Computed values

We ran r2SCAN on Au5Pd6Ni in Immm, No. 71 and found that its nickel site moment is 1.26 Bohr magnetons. We ran r2SCAN on HfMnRhPt in I-4m2 and found that its manganese site moment is 4.16 Bohr magnetons, its rhodium site moment is 0.33 Bohr magnetons and its platinum site moment is 0.16 Bohr magnetons. We ran r²SCAN+rVV10 on MnCoRb2Se4 in Fddd, No. 70 and found that its cobalt site moment is 2.41 Bohr magnetons, its manganese site moment is -3.40 Bohr magnetons and its selenium site moment is 0.17 Bohr magnetons. When AmHP4O12 in P-1, No. 2 is calculated with r2SCAN, the americium site moment is 5.47 Bohr magnetons. When CrCoNi14 in Amm2 is calculated with r2SCAN, the chromium site moment is 2.54 Bohr magnetons and the cobalt site moment is 1.88 Bohr magnetons. We ran r²SCAN+rVV10 on USrK2Se4 in P2/m, No. 10 and found that its uranium site moment is 2.01 Bohr magnetons. When CaLaSi2 in Pmc21 is calculated with r2SCAN, the calcium site moment is 0.05 Bohr magnetons and the lanthanum site moment is 0.10 Bohr magnetons. We ran r2SCAN on Ga6Fe6Y in Immm, No. 71 and found that its yttrium site moment is -0.16 Bohr magnetons.